First-principles data

ScPtPdIn [F-43m] was studied in PBEsol, where its lowest optical phonon at the zone centre (negative if imaginary) equals 84.40 cm⁻¹. Within PBEsol, Y3Pt2CuAl3 [P-62m] is found to have a lowest optical phonon at the zone centre (negative if imaginary) of 87.11 cm⁻¹, a resistivity from phonons at 300 K (in the basal plane) of 43.32 μΩ cm, a resistivity from phonons at 300 K (along c) of 15.82 μΩ cm, an electron-phonon coupling constant λ of 0.408 and an electrons' mean free path at 300 K of 5.644 nm. Within r²SCAN, Au₂TiAl [Fm-3m] is found to have a lowest optical phonon at the zone centre (negative if imaginary) of 80.25 cm⁻¹. InGa₃AlN₅ [R3m] was studied in HSE06, where its lowest optical phonon at the zone centre (negative if imaginary) equals 71.17 cm⁻¹. Ge₂C [I-4m2] was studied in MACE-MPA-0 (machine-learned potential), where its lowest optical phonon at the zone centre (negative if imaginary) equals 88.98 cm⁻¹. V2PdSi2 [Immm] (on the lattice of Ti2PdSi2) was studied in PET-OMAD-S (machine-learned potential), where its lowest optical phonon at the zone centre (negative if imaginary) equals 112.5 cm⁻¹. Ga2O3 [Pbcn] (-1% uniaxial strain along [001]) was studied in PBEsol, where its lowest optical phonon at the zone centre (negative if imaginary) equals 134.9 cm⁻¹. Ga₄AlN₂As₃ [R3m] was studied in PET-MAD-S 1.6 (machine-learned potential), where its lowest optical phonon at the zone centre (negative if imaginary) equals 49.00 cm⁻¹. Pt₂Ge [P6₃/mmc] was studied in HSE12+SOC, where its lowest optical phonon at the zone centre (negative if imaginary) equals -119.7 cm⁻¹. Mg₂GeO₄ [Fd-3m] (+3% uniaxial strain along [001], other dimensions held) was studied in HISS, where its lowest optical phonon at the zone centre (negative if imaginary) equals 201.2 cm⁻¹. Within r²SCAN, Sn₆SiO₈ [F-43m] is found to have a lowest optical phonon at the zone centre (negative if imaginary) of -88.96 cm⁻¹. AlBN₂ [R3m] (+2% biaxial strain in the (0001) plane) was studied in PBEsol, where its lowest optical phonon at the zone centre (negative if imaginary) equals 300.0 cm⁻¹.